Calculated properties

LAK ΔSCF on r²SCAN geometries run on InGaZnO4 in the amorphous state, Ga atom (neighbours O at 1.79, 1.85, 1.86 and 1.89 Å; nearest metal Zn at 2.83 Å; 3.77 Å from the defect) at interstitial H (charge +1; as a hydroxyl; nearest metals Ga at 2.4 Å, Zn at 2.4 Å, Zn at 2.5 Å, Zn at 2.8 Å and Ga at 2.9 Å) (remark: not checked against measurements; a learned potential made the glass; without the cell's charged background, about 0.2 eV higher per unit of positive charge) finished: Ga 2p BE shift vs. mean Ga BE of the defect-free film = 0.40 eV